Computed values

180-degree domain wall lying in (010) in ferroelectric Pca21 Hf₀.₅Zr₀.₅O₂, with the tetragonal pattern reversed and the polar layers shifted by half a cell, cations ordered in planes that alternate along c, at -3% biaxial strain across the polar axis; r2SCAN+rVV10; mean bond length d_av of Hf away from the domain wall 2.118 angstrom; mean bond length d_av of Zr away from the domain wall 2.134 angstrom; mean bond distance around Hf atoms at the domain wall 2.118 angstrom; mean bond distance around Zr atoms at the domain wall 2.134 angstrom; mean hafnium bond length at the transition state of the moving domain wall 2.136 angstrom; mean zirconium bond length at the transition state of the moving domain wall 2.156 angstrom
180-degree domain wall lying in (100) in ferroelectric Pca21 HfO₂, tetragonal distortion pattern preserved, polar layers offset by half a unit cell, strain perpendicular to the polar axis of 0% along a and -3% along b; r2SCAN+rVV10; mean bond length d_av of Hf away from the domain wall 2.131 angstrom; mean bond distance around Hf atoms at the domain wall 2.140 angstrom; mean hafnium bond length at the transition state of the moving domain wall 2.124 angstrom